Calculated properties

BEEF-vdW run on La₂AuGe [P4/mmm], (110) surface plane, 10.3 Å film finished: calculated band gap = 0.0 eV
HSE06 run on ThCrS₃ [Pnma] (remark: not the ground state; doubtful) finished: calculated band gap = 0.4 eV